Computed values

| crystal | space group | functional | calculated energy band gap [eV] |
|---|---|---|---|
| ZnSn7(SCN)8F8 | Cm, no. 8 | r2SCAN+rVV10 | 2.83 |